Calculations on cleavage along the (111) plane of RuTi (Pm-3m, No. 221) (cleaved between atomic layers 0.89 Å apart, one surface Ti-terminated and the other Ru-terminated) with r²SCAN (remark: not checked against measurements; r2SCAN probably overstates the clean faces' magnetism) yield a relaxed cleavage energy (sum over both faces, 1×1 cell) of 6.20 J/m², an ideal work of separation W_sep to create two unrelaxed surfaces of 6.65 J/m², an ideal cleavage strength (rigid separation) of 38.6 GPa, an opening displacement at peak traction of 0.66 Å and an unrelaxed work of separation per bond broken of 0.56 eV.